We ran r2SCAN meta-GGA on Hf$_6$RuSb$_2$ (space group P$\bar{6}$2m) and found that its bulk modulus is 133 GPa.
When Y$_7$RhZr$_8$N$_{16}$ (space group P$\bar{1}$) is calculated with r2SCAN meta-GGA, the bulk modulus is 214 GPa.
We ran r2SCAN meta-GGA on PdCrW$_2$O$_8$ (space group Cmmm) and found that its bulk modulus is 210 GPa.
When KScS2 (space group R-3m) is calculated with r²SCAN+rVV10, the bulk modulus is 56 GPa.
We ran r2SCAN meta-GGA on SrPt$_3$Cu$_2$ (space group P6/mmm) and found that its bulk modulus is 149 GPa.
We ran r²SCAN+rVV10 on Dy$_4$Te$_3$S$_4$ (space group C2/m) and found that its bulk modulus is 59 GPa.
When CeZnGe$_2$ (space group I4/mmm) is calculated with r2SCAN meta-GGA, the bulk modulus is 65 GPa.
When RbLiZn$_2$O$_3$ (space group P4$_2$/mnm) is calculated with r2SCAN meta-GGA, the bulk modulus is 82 GPa.
When HfTaN$_2$ (space group Pbcm) is calculated with r2SCAN meta-GGA, the bulk modulus is 312 GPa.
When YbRhSn (space group P$\bar{6}$2m) is calculated with r²SCAN+rVV10, the bulk modulus is 107 GPa.
When Zr$_{31}$GeN$_{32}$ (space group Pm$\bar{3}$m) is calculated with r2SCAN meta-GGA, the bulk modulus is 255 GPa.
We ran r²SCAN+rVV10 on ordered Sc$_{0.25}$Al$_{0.75}$N (space group Amm2) and found that its bulk modulus is 190 GPa.